Computed values

| crystal | space group | functional | result |
|---|---|---|---|
| Bi2SbSe5 | C2/m | r²SCAN+rVV10 | heat of formation -0.33 eV per atom |
| Cr4FeLiS8 | F-43m | DFT (r2SCAN) | density 3.51 g/cm3; formation energy ΔE_cp relative to the most competing phases -18 meV per atom; cohesion energy 4.18 eV per atom |